Compound; Space group; Theory; Formation energy [eV/atom]
Ba₂O₆SeSr; Fm3̄m; optB88-vdW; -2.34
AgGa₃; P4/mmm; LDA; 0.04